HSE run on Ag2GaAl6 (C2/m), neutral O interstitial, 27-atom cell (remark: doubtful) finished: electronic DOS in a window of about ±0.4 eV centered on the Fermi energy = 0.319 states/eV per atom
GGA-PBEsol run on Ga5 Rh2 (P1̄), neutral Ga on the Rh site, 28-atom cell finished: electronic DOS in a window of about ±0.4 eV centered on the Fermi energy = 0.290 states/eV per atom